Simulation summary

We ran WC on Ga3LaN6Y2 (C2) (remark: doubtful: it includes the strain energy of another functional's geometry) and found that its mixing energy relative to LaGaN2 and YGaN2 in the P3121 structure is -4.566 meV atom⁻¹.